Relaxed structures from a DFT study of Si on Ga's site at the Sb core of the 30° Shockley partial in GaSb (F-43m)

They can include metastable forms and reference structures, such as a clean host or a free molecule. Learned potentials proposed many of the starting structures, and made any amorphous part.

The defect in the dipole's cell (Ga287Sb288Si, charge +1), relaxed in r2SCAN:
576
Lattice="23.1983 -21.2788 1.0439 21.9976 21.2788 -0.9209 0 0 17.3492" pbc="T T T"
Sb 13.518 10.179 -0.387
Ga 31.073 11.043 -0.316
Sb 18.608 6.638 -0.197
Sb 26.13 6.62 -0.165
Ga 21.12 7.512 -0.162
Ga 28.624 7.495 -0.222
Sb 28.589 10.148 -0.228
Sb 21.089 10.167 -0.176
Ga 23.597 11.046 -0.171
Ga 16.045 11.053 -0.248
Sb 16.072 13.717 -0.219
Ga 26.096 14.587 -0.168
Sb 23.71 3.082 -0.078
Ga 18.678 3.986 -0.125
Ga 26.204 3.967 -0.106
Sb 23.596 13.703 -0.132
Ga 18.595 14.595 -0.144
Sb 26.139 17.243 -0.075
Sb 18.661 17.253 -0.055
Ga 21.183 18.155 -0.027
Ga 23.833 0.43 0.051
Ga 16.478 0.456 0.059
Sb 14.029 -0.473 0.151
Ga 14.051 -3.126 0.323
Ga 29.067 -3.099 0.264
Sb 31.693 -7.504 0.434
Sb 34.229 -3.879 0.433
Ga 11.596 -6.851 0.523
Ga 34.212 -6.564 0.535
Sb 11.613 -4.214 0.521
Sb 9.072 -7.601 0.628
Ga 6.624 -3.114 0.75
Ga 36.775 -3.038 0.929
Sb 6.646 -0.443 0.936
Ga 4.203 0.487 1.051
Sb 44.596 -0.458 1.183
Ga 42.119 0.447 1.247
Sb 4.565 3.125 1.306
Sb 36.936 -0.392 1.407
Ga 7.12 3.987 1.375
Sb 7.179 6.648 1.481
Ga 37.317 4.054 1.622
Sb 37.354 6.693 1.658
Ga 9.715 7.501 1.692
Sb 12.345 3.025 1.834
Sb 34.833 3.217 1.825
Ga 32.362 7.553 1.798
Sb 32.342 10.194 1.825
Ga 12.257 11.097 1.753
Ga 14.862 3.962 1.949
Sb 14.807 6.625 1.863
Sb 29.887 6.629 1.936
Sb 17.311 10.171 1.934
Ga 27.351 11.041 1.95
Sb 10.368 -0.701 2.026
Ga 29.949 3.973 2.004
Sb 22.379 6.628 2.015
Ga 17.328 7.511 1.956
Ga 24.882 7.507 2.005
Sb 24.85 10.163 1.993
Ga 19.828 11.05 1.989
Sb 19.841 13.709 2.028
Sb 27.341 13.701 1.983
Ga 22.352 14.595 2.046
Sb 32.521 -0.439 2.131
Sb 19.948 3.094 2.067
Sb 27.464 3.084 2.065
Ga 22.451 3.973 2.078
Sb 22.404 17.252 2.135
Ga 24.908 18.155 2.111
Sb 25.133 -0.456 2.211
Ga 20.107 0.447 2.242
Ga 27.626 0.431 2.167
Ga 22.764 -17.264 2.349
Sb 17.619 -0.447 2.29
Ga 12.764 0.421 2.28
Sb 20.262 -18.166 2.382
Sb 22.831 -14.61 2.43
Ga 25.341 -13.723 2.441
Ga 22.833 -6.641 2.439
Sb 22.771 -3.988 2.369
Ga 17.771 -3.098 2.393
Ga 25.274 -3.108 2.374
Ga 17.848 -13.711 2.495
Sb 17.855 -11.061 2.521
Sb 25.368 -11.066 2.472
Ga 20.353 -10.177 2.473
Ga 27.883 -10.187 2.519
Sb 20.331 -7.524 2.455
Sb 27.878 -7.528 2.493
Ga 15.327 -6.67 2.535
Sb 15.289 -4.014 2.479
Sb 30.353 -3.981 2.477
Ga 32.864 -3.056 2.53
Ga 30.393 -6.641 2.575
Si 10.341 -3.261 2.599
Sb 32.942 -11.098 2.686
Ga 12.852 -10.242 2.66
Sb 12.849 -7.595 2.694
Sb 35.479 -7.502 2.739
Ga 34.811 0.704 2.66
Ga 7.851 -6.738 2.822
Sb 7.875 -4.066 2.875
Ga 38.012 -6.654 2.982
Ga 8.076 0.44 3.019
Sb 38.067 -3.993 3.07
Ga 40.616 -3.127 3.167
Sb 3.045 -0.457 3.223
Ga 0.57 0.458 3.288
Sb 40.89 -0.472 3.401
Ga 38.423 0.393 3.504
Sb 8.44 3.058 3.526
Sb 38.539 3.085 3.734
Ga 36.112 7.553 3.848
Ga 11.003 3.884 3.93
Sb 10.995 6.573 3.893
Ga 33.627 4.165 3.986
Sb 33.591 6.773 3.98
Ga 13.517 7.5 4.005
Sb 13.518 10.178 3.95
Ga 31.093 11.035 4.021
Sb 18.601 6.632 4.141
Ga 28.636 7.51 4.11
Sb 28.597 10.163 4.109
Ga 16.042 11.06 4.09
Sb 16.062 13.726 4.122
Sb 16.155 3.094 4.163
Sb 31.21 3.087 4.157
Ga 18.672 3.977 4.215
Ga 26.207 3.967 4.229
Sb 26.142 6.622 4.17
Ga 21.114 7.509 4.175
Sb 21.09 10.166 4.159
Ga 23.598 11.048 4.165
Sb 23.607 13.707 4.201
Ga 18.586 14.596 4.2
Ga 26.111 14.592 4.172
Sb 26.172 17.252 4.236
Ga 31.278 0.405 4.311
Sb 23.716 3.086 4.256
Sb 18.642 17.254 4.296
Ga 21.16 18.153 4.318
Sb 28.807 -0.458 4.392
Sb 21.398 -0.45 4.397
Ga 23.885 0.436 4.373
Ga 16.314 0.454 4.43
Sb 23.996 -18.159 4.512
Ga 26.516 -17.257 4.526
Ga 21.513 -3.101 4.529
Ga 19.021 -17.272 4.571
Sb 19.083 -14.615 4.644
Sb 26.593 -14.602 4.614
Ga 21.582 -13.724 4.607
Sb 21.599 -11.067 4.639
Ga 24.105 -10.183 4.637
Sb 24.089 -7.528 4.619
Ga 26.6 -6.652 4.646
Ga 19.082 -6.645 4.626
Sb 19.021 -3.992 4.562
Sb 26.544 -3.997 4.567
Ga 14.024 -3.108 4.622
Ga 29.051 -3.103 4.609
Sb 13.809 -0.466 4.564
Ga 29.117 -13.724 4.68
Sb 29.156 -11.06 4.703
Ga 16.608 -10.186 4.7
Sb 16.588 -7.536 4.692
Sb 14.122 -11.09 4.798
Ga 31.682 -10.179 4.826
Sb 31.699 -7.503 4.769
Ga 11.539 -6.68 4.826
Sb 11.517 -3.978 4.825
Sb 34.248 -3.881 4.768
Ga 34.22 -6.567 4.869
Sb 9.069 -7.59 4.985
Ga 6.681 -3.126 5.122
Ga 36.818 -3.081 5.245
Sb 6.9 -0.467 5.237
Ga 34.9 0.697 5.173
Ga 4.396 0.461 5.343
Sb 44.508 -0.458 5.556
Ga 42.03 0.449 5.636
Sb 4.591 3.115 5.632
Sb 37.184 -0.463 5.69
Ga 7.136 3.977 5.691
Sb 7.191 6.643 5.8
Ga 37.344 4.058 5.919
Sb 37.364 6.696 5.993
Ga 9.723 7.499 6.023
Sb 34.875 3.196 6.075
Ga 12.257 11.098 6.09
Sb 12.326 3.033 6.194
Sb 14.802 6.622 6.206
Ga 32.354 7.568 6.182
Sb 32.34 10.206 6.187
Ga 14.854 3.958 6.297
Ga 29.94 3.98 6.303
Sb 22.378 6.624 6.349
Sb 29.881 6.636 6.275
Ga 17.325 7.509 6.294
Ga 24.88 7.499 6.338
Sb 17.311 10.17 6.268
Sb 24.841 10.153 6.33
Ga 19.83 11.047 6.325
Ga 27.339 11.026 6.291
Sb 27.323 13.677 6.33
Sb 32.748 -0.381 6.412
Sb 19.95 3.093 6.402
Sb 27.457 3.085 6.406
Ga 22.452 3.971 6.414
Sb 19.848 13.705 6.36
Ga 22.358 14.595 6.378
Ga 24.929 18.16 6.431
Ga 20.131 0.445 6.539
Sb 22.421 17.252 6.456
Sb 17.65 -0.452 6.563
Sb 25.098 -0.459 6.578
Ga 27.576 0.432 6.551
Sb 20.246 -18.164 6.726
Ga 22.753 -17.263 6.693
Sb 22.766 -3.989 6.713
Ga 17.748 -3.104 6.711
Ga 25.269 -3.11 6.716
Sb 22.825 -14.607 6.77
Ga 17.855 -13.706 6.827
Ga 25.335 -13.715 6.781
Sb 25.369 -11.058 6.81
Ga 20.353 -10.176 6.814
Sb 20.327 -7.523 6.8
Sb 27.887 -7.518 6.83
Ga 22.829 -6.642 6.782
Sb 15.259 -4.012 6.794
Sb 30.377 -3.959 6.809
Ga 12.574 0.435 6.777
Sb 17.855 -11.057 6.862
Ga 27.886 -10.178 6.859
Ga 15.323 -6.666 6.858
Ga 30.407 -6.624 6.909
Ga 32.893 -3.017 6.852
Sb 32.944 -11.1 7.021
Ga 12.845 -10.221 6.956
Sb 12.836 -7.572 6.954
Sb 35.474 -7.501 7.081
Ga 10.281 -3.234 7.134
Ga 7.815 -6.735 7.177
Ga 38.004 -6.65 7.333
Sb 7.811 -4.094 7.268
Sb 38.047 -3.987 7.438
Ga 40.59 -3.115 7.518
Sb 3.101 -0.45 7.487
Ga 7.934 0.495 7.518
Ga 0.624 0.459 7.567
Sb 10.288 -0.648 7.753
Sb 40.766 -0.451 7.798
Ga 38.279 0.484 7.944
Sb 8.393 3.102 7.889
Sb 38.51 3.144 8.087
Sb 10.986 6.586 8.236
Ga 36.107 7.567 8.179
Ga 10.979 3.902 8.278
Ga 33.642 4.004 8.297
Sb 33.626 6.662 8.304
Ga 13.512 7.506 8.344
Sb 13.519 10.182 8.287
Sb 28.591 10.15 8.448
Ga 16.046 11.055 8.426
Ga 31.073 11.058 8.362
Sb 16.175 3.092 8.499
Sb 31.176 3.117 8.483
Ga 18.678 3.987 8.55
Sb 18.608 6.639 8.477
Sb 26.13 6.62 8.51
Ga 21.12 7.512 8.512
Ga 28.625 7.497 8.452
Sb 21.088 10.167 8.498
Ga 23.594 11.045 8.504
Sb 16.073 13.719 8.455
Sb 23.593 13.701 8.541
Ga 18.597 14.596 8.53
Ga 26.091 14.586 8.512
Ga 31.406 0.474 8.554
Sb 23.71 3.082 8.597
Ga 26.203 3.967 8.569
Sb 26.119 17.242 8.59
Sb 18.664 17.254 8.618
Ga 21.186 18.155 8.645
Sb 21.341 -0.451 8.748
Sb 28.914 -0.449 8.689
Ga 23.832 0.43 8.727
Ga 16.469 0.457 8.735
Sb 24.009 -18.159 8.839
Sb 14.025 -0.476 8.831
Ga 19.017 -17.267 8.917
Ga 26.528 -17.259 8.853
Sb 26.599 -14.604 8.941
Ga 21.579 -13.722 8.949
Sb 18.994 -3.987 8.895
Sb 26.553 -3.987 8.903
Ga 21.491 -3.102 8.864
Ga 29.066 -3.098 8.939
Sb 19.078 -14.609 8.986
Ga 29.126 -13.736 9.009
Sb 21.602 -11.065 8.978
Sb 29.159 -11.069 9.036
Ga 16.592 -10.185 9.038
Ga 24.108 -10.18 8.977
Sb 16.565 -7.532 9.03
Sb 24.096 -7.524 8.956
Ga 19.061 -6.641 8.964
Ga 26.607 -6.644 8.982
Ga 14.037 -3.136 8.978
Sb 14.093 -11.059 9.129
Sb 31.694 -7.504 9.108
Sb 34.23 -3.879 9.108
Ga 31.682 -10.182 9.161
Ga 11.604 -6.824 9.173
Ga 34.212 -6.565 9.209
Sb 11.629 -4.21 9.161
Sb 9.078 -7.587 9.317
Ga 6.601 -3.124 9.454
Ga 36.777 -3.038 9.604
Sb 6.646 -0.449 9.618
Ga 4.21 0.487 9.726
Sb 44.597 -0.458 9.86
Ga 42.12 0.447 9.923
Sb 4.565 3.126 9.981
Sb 36.936 -0.393 10.082
Ga 7.118 3.997 10.051
Sb 7.179 6.656 10.154
Ga 37.315 4.059 10.297
Sb 37.351 6.7 10.333
Ga 9.717 7.503 10.368
Ga 12.259 11.099 10.428
Sb 12.363 3.05 10.509
Sb 34.833 3.218 10.5
Sb 14.814 6.639 10.538
Ga 32.36 7.558 10.472
Sb 32.341 10.198 10.5
Ga 14.87 3.981 10.624
Sb 29.887 6.63 10.611
Ga 17.333 7.519 10.631
Sb 17.314 10.177 10.609
Ga 27.34 11.032 10.624
Sb 10.368 -0.67 10.679
Sb 19.945 3.092 10.742
Sb 27.464 3.084 10.74
Ga 29.949 3.974 10.679
Sb 22.375 6.624 10.69
Ga 24.877 7.501 10.68
Sb 24.842 10.155 10.668
Ga 19.83 11.053 10.664
Sb 19.842 13.711 10.703
Sb 27.33 13.684 10.658
Ga 22.351 14.596 10.721
Sb 32.521 -0.438 10.806
Ga 27.625 0.431 10.842
Ga 22.448 3.97 10.753
Sb 22.402 17.253 10.81
Ga 24.905 18.155 10.787
Sb 25.132 -0.456 10.886
Ga 12.736 0.444 10.94
Ga 20.1 0.445 10.917
Ga 22.764 -17.264 11.024
Sb 22.763 -3.987 11.043
Ga 25.269 -3.108 11.049
Sb 17.612 -0.448 10.964
Sb 20.262 -18.166 11.057
Sb 22.832 -14.61 11.104
Ga 25.342 -13.723 11.116
Sb 25.368 -11.066 11.147
Ga 20.349 -10.175 11.148
Sb 20.326 -7.522 11.13
Ga 22.829 -6.64 11.114
Ga 17.753 -3.1 11.068
Ga 17.847 -13.707 11.169
Sb 17.85 -11.056 11.196
Ga 27.884 -10.188 11.193
Sb 27.878 -7.529 11.167
Ga 15.314 -6.661 11.21
Ga 30.394 -6.641 11.25
Sb 15.271 -4.007 11.155
Sb 30.354 -3.981 11.151
Ga 32.864 -3.056 11.204
Ga 12.846 -10.22 11.334
Ga 10.333 -3.26 11.278
Ga 34.811 0.704 11.335
Sb 32.944 -11.096 11.36
Sb 12.834 -7.576 11.365
Sb 35.48 -7.501 11.414
Ga 7.82 -6.718 11.499
Sb 7.842 -4.074 11.558
Ga 38.014 -6.654 11.657
Sb 38.071 -3.993 11.745
Ga 8.114 0.459 11.672
Ga 40.62 -3.127 11.842
Sb 3.051 -0.457 11.898
Ga 0.576 0.458 11.964
Sb 40.89 -0.472 12.076
Ga 38.423 0.394 12.178
Sb 8.432 3.073 12.203
Sb 38.539 3.086 12.407
Ga 36.108 7.565 12.523
Ga 10.998 3.889 12.598
Sb 10.997 6.578 12.569
Sb 13.52 10.181 12.626
Ga 33.627 4.167 12.66
Sb 33.59 6.775 12.653
Ga 13.518 7.503 12.68
Ga 31.091 11.045 12.693
Sb 16.154 3.093 12.836
Sb 31.21 3.088 12.831
Sb 18.6 6.631 12.816
Sb 26.141 6.621 12.845
Ga 28.635 7.51 12.785
Sb 21.088 10.165 12.834
Sb 28.597 10.162 12.782
Ga 23.595 11.047 12.84
Ga 16.043 11.062 12.766
Sb 16.063 13.728 12.798
Ga 26.105 14.592 12.843
Sb 23.714 3.085 12.931
Ga 18.67 3.976 12.891
Ga 26.206 3.966 12.904
Ga 21.113 7.508 12.85
Sb 23.603 13.705 12.876
Ga 18.587 14.598 12.876
Sb 26.156 17.253 12.921
Ga 23.882 0.435 13.047
Ga 31.278 0.406 12.985
Sb 18.645 17.255 12.974
Ga 21.165 18.153 12.997
Sb 21.395 -0.45 13.07
Sb 28.807 -0.458 13.066
Ga 16.297 0.45 13.102
Sb 23.997 -18.159 13.186
Ga 19.021 -17.272 13.245
Ga 26.516 -17.257 13.201
Sb 19.01 -3.991 13.238
Sb 26.542 -3.998 13.24
Ga 21.505 -3.102 13.205
Sb 13.794 -0.475 13.22
Sb 19.083 -14.614 13.318
Sb 26.594 -14.602 13.289
Ga 21.582 -13.723 13.281
Sb 21.598 -11.066 13.312
Ga 24.105 -10.183 13.311
Sb 24.088 -7.527 13.292
Ga 26.599 -6.652 13.32
Ga 19.075 -6.643 13.301
Ga 14.01 -3.122 13.318
Ga 29.05 -3.103 13.282
Ga 29.117 -13.721 13.355
Sb 29.157 -11.058 13.377
Ga 16.603 -10.181 13.376
Sb 16.581 -7.531 13.365
Sb 31.7 -7.502 13.444
Sb 34.249 -3.881 13.442
Sb 14.114 -11.077 13.474
Ga 31.683 -10.178 13.501
Ga 11.542 -6.656 13.519
Ga 34.221 -6.566 13.543
Sb 11.525 -3.986 13.531
Sb 9.071 -7.583 13.646
Ga 6.662 -3.138 13.767
Ga 34.899 0.698 13.848
Ga 36.82 -3.081 13.919
Sb 6.922 -0.475 13.89
Ga 4.418 0.458 14.015
Sb 44.511 -0.457 14.231
Ga 42.032 0.449 14.311
Sb 4.593 3.114 14.306
Sb 37.184 -0.463 14.364
Ga 7.132 3.987 14.363
Sb 7.191 6.649 14.477
Ga 37.344 4.059 14.591
Sb 34.875 3.196 14.749
Sb 37.364 6.697 14.664
Ga 9.723 7.501 14.697
Ga 12.258 11.099 14.766
Sb 12.321 3.027 14.865
Sb 14.8 6.62 14.881
Sb 29.881 6.635 14.949
Ga 32.355 7.567 14.856
Sb 17.31 10.169 14.943
Sb 32.339 10.205 14.857
Ga 14.85 3.954 14.969
Ga 29.94 3.98 14.978
Sb 22.378 6.623 15.024
Ga 17.323 7.507 14.969
Ga 24.879 7.499 15.012
Sb 24.84 10.152 15.004
Ga 19.829 11.046 15
Ga 27.338 11.024 14.962
Sb 19.848 13.705 15.036
Sb 27.321 13.676 15
Sb 32.748 -0.381 15.086
Sb 19.95 3.092 15.077
Sb 27.457 3.085 15.08
Ga 22.451 3.97 15.089
Ga 22.358 14.595 15.053
Sb 22.423 17.252 15.141
Ga 24.931 18.159 15.115
Sb 17.647 -0.454 15.232
Ga 20.129 0.444 15.213
Ga 27.576 0.432 15.225
Sb 25.098 -0.459 15.251
Sb 20.247 -18.164 15.4
Ga 22.753 -17.263 15.366
Sb 22.826 -14.607 15.444
Sb 22.767 -3.99 15.386
Ga 17.75 -3.104 15.399
Ga 25.269 -3.11 15.389
Ga 12.576 0.425 15.44
Ga 17.855 -13.706 15.501
Ga 25.335 -13.715 15.455
Sb 17.855 -11.057 15.534
Sb 25.369 -11.058 15.484
Ga 20.353 -10.176 15.487
Ga 27.887 -10.178 15.534
Sb 20.327 -7.523 15.473
Sb 27.888 -7.518 15.504
Ga 15.322 -6.666 15.538
Ga 22.829 -6.643 15.455
Sb 15.262 -4.013 15.481
Sb 30.377 -3.959 15.482
Ga 32.893 -3.017 15.526
Ga 12.844 -10.216 15.644
Sb 12.833 -7.567 15.64
Ga 30.407 -6.624 15.583
Sb 32.945 -11.098 15.697
Sb 35.474 -7.501 15.756
Ga 7.813 -6.739 15.834
Ga 10.285 -3.254 15.803
Sb 7.81 -4.097 15.92
Ga 38.004 -6.65 16.008
Sb 38.047 -3.986 16.113
Ga 40.591 -3.115 16.193
Sb 3.108 -0.449 16.157
Ga 0.629 0.459 16.241
Ga 7.939 0.489 16.18
Sb 10.291 -0.672 16.434
Sb 40.766 -0.451 16.472
Ga 38.279 0.483 16.617
Sb 8.391 3.098 16.556
Sb 38.51 3.143 16.759
Ga 10.973 3.897 16.946
Sb 10.985 6.582 16.912
Ga 36.109 7.559 16.854
Ga 33.642 4.002 16.971
Sb 33.626 6.66 16.978
Ga 13.51 7.502 17.019
Ga 31.406 0.473 17.229
Sb 16.173 3.089 17.171
Sb 31.176 3.116 17.157
Sb 21.343 -0.451 17.421
Sb 28.914 -0.449 17.363
Sb 24.009 -18.159 17.514
Ga 26.528 -17.26 17.525
Ga 21.501 -3.102 17.54
Ga 19.017 -17.268 17.591
Sb 26.599 -14.605 17.616
Ga 21.579 -13.722 17.622
Sb 24.097 -7.524 17.629
Ga 19.067 -6.644 17.64
Sb 19.007 -3.99 17.572
Sb 26.555 -3.987 17.576
Sb 19.078 -14.61 17.659
Ga 29.125 -13.736 17.686
Sb 21.603 -11.066 17.651
Sb 29.158 -11.069 17.713
Ga 16.596 -10.19 17.713
Ga 24.109 -10.18 17.651
Sb 16.572 -7.537 17.703
Ga 26.608 -6.644 17.656
Sb 14.098 -11.069 17.804
Ga 31.681 -10.181 17.837
